DFT results

Formula	Symmetry	Case	measured	Theory	Electron affinity χ [eV]
(1 1 0) ZB InP surface	-	16.9 Å slab	electron affinity = 4.38 eV (single crystal, (110) face, photoelectric threshold minus gap)	GGA-PBEsol	4.35
AlGa2N3	Fmm2	sheet, 3 layers	-	LDA	3.65